Calculated properties

1. Al3CuAs2Se2 (space group P-4m2): PET-OMat-S (machine-learned potential) enthalpy of formation -0.5 eV atom⁻¹
2. AlGaSb2 (space group Pmn21): DD-PBE0 computed minimum vertical band gap 0.879 eV
3. CoIrYSi2 (space group I-4m2), in the CaIrCoSi2 lattice: DFT-r2SCAN computed VBM–CBM gap 0.0 eV
4. Co2Ru2YLaB4 (space group C222), under uniaxial strain of -0.75% in the [100] direction: CHGNet 0.3.0 (machine-learned potential) (remark: without LO-TO splitting) top zone-centre optical mode 481 cm-1
5. GaLaLi2O4 (space group I-42m), in the Li2LaAlO4 lattice: HSEsol (remark: without LO-TO splitting) top zone-centre optical mode 661 cm-1
6. CuAgBa2Te2F2 (space group P-4m2), P = 1 GPa: mTASK computed minimum vertical band gap 2.324 eV
7. GaLiNiCa (space group R3m), in the SrNiLiGa lattice: DFT-r2SCAN (remark: without LO-TO splitting) top zone-centre optical mode 369 cm-1
8. Cd2Zn3S4Se (space group Imm2): rev-vdW-DF2 enthalpy of formation -0.8 eV atom⁻¹